{"compound": "(110)-oriented CuRh₄Hf₅ surface", "space_group": "P4/mmm, no. 123", "system": "6.9 Å film", "method": "PET-MAD-S 1.6 (machine-learned potential)", "surface energy [J/m2]": 1.76}
{"compound": "(0001)-oriented Pd₆La₂B surface", "space_group": "P3̄m1, no. 164", "system": "5.3 Å film", "method": "GGA-PBEsol", "surface energy [J/m2]": 0.91}
{"compound": "Sc4Rh3Cu", "space_group": "P4/mmm", "system": "(110) surface, 6.7 Å film", "method": "r²SCAN", "surface energy [J/m2]": 1.63}
{"compound": "(010)-oriented MoVO₅ surface", "space_group": "Cm, no. 8", "system": "3.7 Å film", "method": "MACE-MPA-0 (machine-learned potential)", "surface energy [J/m2]": 0.17}
{"compound": "(010)-oriented BiCsN surface", "space_group": "C2/m, no. 12", "system": "8.1 Å film", "method": "r²SCAN", "remark": "doubtful: the cell, or its vacuum, may be too small for this result", "surface energy [J/m2]": 0.18}
{"compound": "(110)-oriented PdRh₈ surface", "space_group": "I4/mmm, no. 139", "system": "11.4 Å film", "method": "r²SCAN", "surface energy [J/m2]": 2.70}
{"compound": "(100)-oriented AcLi₂BS₄ surface", "space_group": "I4̄2m, no. 121", "system": "15.8 Å film", "method": "PET-MAD-S 1.6 (machine-learned potential)", "surface energy [J/m2]": 0.72}
{"compound": "(100)-oriented IrBa₂O₄ surface", "space_group": "I4/mmm, no. 139", "system": "6.0 Å film", "method": "GGA-PBEsol", "surface energy [J/m2]": 0.95}
{"compound": "(101̄0)-oriented Ga₂Cu₃Mg surface", "space_group": "P6₃/mmc, no. 194", "system": "7.2 Å film", "method": "HISS", "remark": "doubtful: it includes the strain energy of another functional's geometry", "surface energy [J/m2]": 1.36}
{"compound": "(100)-oriented CuTiHf surface", "space_group": "P4/nmm, no. 129", "system": "7.6 Å film", "method": "HSEsol", "remark": "doubtful: it includes the strain energy of another functional's geometry", "surface energy [J/m2]": 2.33}
{"compound": "MnNi3", "space_group": "I4/mmm", "system": "(100) surface, 7.0 Å film", "method": "GGA-PBEsol", "surface energy [J/m2]": 2.65}
{"compound": "(110)-oriented Ni₂RhSc₃ surface", "space_group": "P4/mmm, no. 123", "system": "4.4 Å film", "method": "r2SCAN+rVV10", "surface energy [J/m2]": 1.63}
{"compound": "(111)-oriented In₂Pd surface", "space_group": "Fm3̄m, no. 225", "system": "7.3 Å film", "method": "GGA-PBEsol", "surface energy [J/m2]": 0.85}
{"compound": "(010)-oriented Al₆Cu₂NiPt surface", "space_group": "Cm, no. 8", "system": "6.2 Å film", "method": "r²SCAN", "surface energy [J/m2]": 1.47}
{"compound": "Sc2Cu2Zn", "space_group": "P4/mbm", "system": "(100) surface, 3.5 Å film", "method": "r²SCAN", "surface energy [J/m2]": 1.51}
{"compound": "(110)-oriented NiPt₂Fe₂Mn surface", "space_group": "P4/mmm, no. 123", "system": "7.6 Å film", "method": "GGA-PBEsol", "remark": "not the ground state", "surface energy [J/m2]": 2.30}